Sr6Pd2Au [No. 162], (10-11) facet, top layer Sr, then Sr and Pd by r²SCAN → half the trace of the surface stress tensor (tensile positive) 0.2 N/m
α-platinic oxide [No. 186], Pt-site vanadium by r²SCAN+rVV10 with HSE06 band edges → unpaired electron number in the q = +1 state 0.00, unpaired electron number in the q = 0 state 1, unpaired electron number in the q = -1 state 2
Mg2ZnO3 [No. 36], point defect O_i, in the growth environment that most promotes this defect by r²SCAN with HSE06 band edges → formation energy at the VBM for charge state +1 1.87 eV, formation energy at the VBM for charge state 0 2.53 eV, formation energy at the VBM for charge state -1 5.91 eV, formation energy at the VBM for charge state -2 9.29 eV
Li2AgPb [F-43m], (111) surface, ending in half a plane of Li over Li and Pb and, on the other side, ending in half a plane of Li over Ag by r²SCAN → mean surface excess energy per unit area 0.68 J/m², average of the principal surface stresses (mean of both faces, tension positive) -0.1 N/m
Ba3Y2O6 [No. 139], (103) facet, top layer Ba, then 2 O by r²SCAN → E_surf 0.76 J/m²
Mg4Sb2O9 [No. 165], self-localized hole by r²SCAN → self-trapping energy 0.73 eV, level energy relative to the VBM (E − E_VBM) 1.95 eV, lattice deformation energy 1.22 eV, barrier height for site-to-site hopping 0.26 eV
Ta4Nb5In [No. 123], (001) facet, top layer Nb, then Ta by r²SCAN → workfunction 3.53 eV
CrVO4-type indium orthophosphate [No. 63], point defect V_O, Wyckoff site 8f, x = 0, y = 0.25, z = 0.06 by r²SCAN with HSE06 band edges (remark: further charges may be stable) → ZPL (e⁻ capture at q = +1) 2.69 eV, Franck–Condon shift for electron capture at charge +1 1.78 eV, avg. phonon energy (e⁻ capture at q = +1) 61 meV, HR factor S, lower limit (e⁻ capture, charge state +1) 29.1, classical barrier for nonradiative electron capture in the +1 charge state 0.11 eV, peak photon energy emitted if electron capture by the +1 charge state is radiative 0.90 eV
CuMg2GaS4 [No. 121], point defect F_S by r²SCAN with HSE06 band edges → unpaired electron number in the q = +1 state 0.00, unpaired electron number in the q = 0 state 1, unpaired electron number in the q = -1 state 0.00
VMnAs [No. 129], (110) facet, top layer a half-occupied layer of V, then MnAs by r²SCAN → local magnetic moment of the topmost Mn atoms 3.94 Bohr magnetons
monoclinic hafnium(IV) oxide, S_O–O_i center by r²SCAN (remark: S_O–O_i(+6) has rearranged away from the named sites; S_O–O_i(+6) may not be converged; S_O–O_i(+4) has rearranged away from the named sites) → (+6/+4) defect level above the top of the valence band 0.09 eV
Mg5ZnO6 [No. 12], (131) facet, top layer Mg5ZnO6, then Mg5ZnO6 by r²SCAN → shift of the outer O atoms toward the vacuum, relative to the slab midplane 0.02 Å, shift of the outer Mg atoms toward the vacuum, relative to the slab midplane -0.02 Å, shift of the outer Zn atoms toward the vacuum, relative to the slab midplane -0.03 Å